DFT results

According to HSE, Ag3O7P2 [Imma, orthorhombic] has a theoretical energy gap of 1.3 eV.